Computed values

Ca2TiPt3Si4 [C222]
functional: DFT-r2SCAN
density of states N(E) averaged over approximately EF ± 0.4 eV: 0.449 states/eV per atom

Y3ZrO [R-3m]
functional: r2SCAN+D3(BJ)-ATM
density of states N(E) averaged over approximately EF ± 0.4 eV: 1.129 states/eV per atom

Ti3Ta3Si4 [C2]
functional: HSEsol
density of states N(E) averaged over approximately EF ± 0.4 eV: 0.265 states/eV per atom

Mg6ZnGa [C2/m], neutral Mg vacancy (V_Mg) (next to 1 Ga, 10 Mg and 1 Zn), 32-atom host supercell
functional: r2SCAN+SOC
density of states N(E) averaged over approximately EF ± 0.4 eV: 0.376 states/eV per atom

hexagonal ZrP [P63/mmc], Hf replacing Zr (Hf_Zr), 1 in every 16 substituted
functional: DFT-PBEsol
density of states N(E) averaged over approximately EF ± 0.4 eV: 0.291 states/eV per atom

Ag9In5 [P3m1]
functional: rVV10
remark: doubtful
density of states N(E) averaged over approximately EF ± 0.4 eV: 0.318 states/eV per atom

Zr8C4O3 [C2/m]
functional: DFT-HSE06
density of states N(E) averaged over approximately EF ± 0.4 eV: 0.281 states/eV per atom

Se [Pm-3m], Br substituting for Se, 1 in 32
functional: DFT (LDA)
density of states N(E) averaged over approximately EF ± 0.4 eV: 0.507 states/eV per atom

ScHf3Ir12 [P4/mmm], neutral Ir vacancy (V_Ir) (site 1 of 5), 32-atom host supercell
functional: DFT-HSE06
density of states N(E) averaged over approximately EF ± 0.4 eV: 0.575 states/eV per atom

Mo4Cr9 [R-3m]
functional: DFT-PBEsol
density of states N(E) averaged over approximately EF ± 0.4 eV: 1.187 states/eV per atom

Ti8Ga4CN3 [P-3m1]
functional: LAK
density of states N(E) averaged over approximately EF ± 0.4 eV: 0.396 states/eV per atom

HfNi2Si2 [I4/mmm], K replacing Hf (K_Hf), 1 in every 5 substituted
functional: SG4
density of states N(E) averaged over approximately EF ± 0.4 eV: 0.590 states/eV per atom